Computed values

We ran optB86b-vdW on BiBr3 (C2/m) and found that its net moment is 0.00 μB/atom. When Bi2MgTiO6 (I4mm) is calculated with r2SCAN+rVV10, the net moment is 0.00 μB/atom. When LaNi (Cmcm) is calculated with r2SCAN+rVV10, the net moment is 0.00 μB/atom. When EuPdCd (Pnma) is calculated with r2SCAN, the net moment is 2.36 μB/atom. We ran r2SCAN on HfCu2P2 (P-3m1) and found that its net moment is 0.00 μB/atom. When NpAs (R-3m) is calculated with r2SCAN, the net moment is 1.98 μB/atom. When L12 Pt3Zn (Pm-3m) is calculated with r2SCAN, the net moment is 0.00 μB/atom. When Ti5(CN2)N5 (Pmmm) is calculated with r2SCAN (remark: the magnetic order is undecided), the net moment is 0.02 μB/atom.